Crystal & Functional & Remark & ΔE_ads from the free atom (negative = exothermic) [eV] \\
\hline
a single Mo adatom on Cu(111) with Pd in a quarter of its top layer & RPBE & the same calculation in r2SCAN+rVV10 missed its lab check on metal adatoms; the added element's arrangement is assumed & -2.048 \\
single Co atom adsorbed on Mo(110) with 1/4 of the top-layer Mo atoms replaced by Co & DFT (PBEsol) & the same calculation in r2SCAN+rVV10 missed its lab check on metal adatoms; the added element's arrangement is assumed & -5.347 \\
a single Mo adatom on Ru(0001) with Ti in a quarter of its top layer & r2SCAN+rVV10 & this method missed its lab check on metal adatoms; the added element's arrangement is assumed & -5.548 \\
lone W adatom on an Pt-doped W(110) surface (1/4 of top-layer sites substituted) & DFT (PBEsol) & the same calculation in r2SCAN+rVV10 missed its lab check on metal adatoms; the added element's arrangement is assumed & -7.811 \\
isolated Ir adatom on Rh(111) under 3% biaxial tensile strain & RPBE & the same calculation in r2SCAN+rVV10 missed its lab check on metal adatoms; functionals disagree on its spin & -4.795 \\